Simulation summary

Q: What does r²SCAN give for the (Ti_Hf + N_O) complex in monoclinic hafnium oxide (charge +3, at a 3-fold site of O, C1 symmetry) (remark: the structure may be metastable in r2SCAN)?
A: The interatomic distance d_N–O from the defect N, averaged over 2 adjacent O atoms is 1.446 angstrom and the total spin magnetic moment is 0 μ_B.

Q: What does HSE06 at r2SCAN's lattice give for the (Na_Mg + N_O) complex in magnesium oxide (Fm-3m, #225) (charge +3, C1 symmetry)?
A: The interatomic distance d_N–O from the defect N, averaged over 2 adjacent O atoms is 1.362 angstrom.

Q: What does HSE06 at r2SCAN's lattice give for N_O in IGZO (P2/m, #10) (Ga and Zn ordered in rows, charge +4, C1 symmetry) (remark: further local modes may be missing)?
A: The interatomic distance d_N–O from the defect N, averaged over 2 adjacent O atoms is 1.343 angstrom.

Task: estimate the r²SCAN result for the (V_La + N_O) complex in rhombohedral lanthanum aluminate (charge +2, C1 symmetry) (remark: the structure may be metastable in r2SCAN; further local modes may be missing).
Answer: interatomic distance d_N–O from the defect N, averaged over 2 adjacent O atoms 1.288 angstrom and total spin magnetic moment 0 μ_B

Task: estimate the RPBE at r2SCAN's lattice result for N_O in HZO (Pc, #7) (polar orthorhombic phase, Hf and Zr in alternate (001) planes, charge +3, at a 3-fold site of O, C1 symmetry) (remark: the structure may be metastable in r2SCAN).
Answer: interatomic distance d_N–O from the defect N, averaged over 2 adjacent O atoms 1.460 angstrom

Task: estimate the HSE06 at r2SCAN's lattice result for the (N_O + Ga_Zr) complex in monoclinic zirconia (charge +2, at a 3-fold site of O, C1 symmetry).
Answer: interatomic distance d_N–O from the defect N, averaged over 2 adjacent O atoms 1.411 angstrom

Q: What does PBEsol at r2SCAN's lattice give for N on O's site in α-Al2O3 (R-3c) (charge +3, C1 symmetry) (remark: the structure may be metastable in r2SCAN)?
A: The interatomic distance d_N–O from the defect N, averaged over 2 adjacent O atoms is 1.485 angstrom.